1. isolated neutral C–Pt diatomic system, carbon projectile, platinum target at rest, energies in the laboratory system, classical scattering by the repulsive branch of the lowest state identified: scalar-relativistic r²SCAN (remark: not checked against measurements) nuclear stopping cross section at 106 eV 29.8 eV Å², nuclear stopping cross section at 318 eV 56.2 eV Å², nuclear stopping cross section at 1062 eV 95.7 eV Å², nuclear stopping cross section at 3185 eV 134 eV Å²
2. SiC [P6$_3$mc], substitutional Sc on the Si site at the (4,1) stacking fault on the (0001) plane, 4H polytype, Zhdanov notation read towards the Si face, charge state -1, referenced to its bulk cubic site on the lower-energy side of the polar fault: HSE06 on r²SCAN geometries (VASP) (remark: not checked against measurements; uncertain by about 0.005 eV from the potential step across the fault) site energy at 0.3 Å from the fault center toward the cation face (cubic stacking) 0.213 eV, E$_{site}$ (cubic stacking, 2.2 Å from the fault midplane toward the anion face) 0.302 eV, E$_{site}$ (cubic stacking, 4.7 Å from the fault midplane toward the anion face) 0.091 eV
3. beta-Ga$_2$O$_3$, Cr atom occupying a Ga lattice site, 4-coordinate Ga site, mean Ga–O bond length 1.84 Å, spin-only moments 0 μB (charge +3) and 1 μB (charge +2): r²SCAN (remark: one charge would lose its carrier to a band) ΔQ (+3/+2) 2.00 amu^½ Å, maximum ionic displacement between the +3 and +2 charge states 0.13 Å
4. substitutional O at a lattice site 2.2 Å below the stepped Rh(211) surface, O moves off-site on relaxation: BEEF-vdW on rescaled rev-vdW-DF2 geometries (remark: the same calculation in rev-vdW-DF2 missed its lab check on pure metals; metastable, as the impurity lies over 1 eV lower away from the site) substitution energy of O for Rh (O referenced to gas-phase H$_2$O minus H$_2$, Rh to solid Rh) 3.35 eV, E$_{segr}$ from a like site at 4.5 Å depth to this site (negative if exothermic) -0.25 eV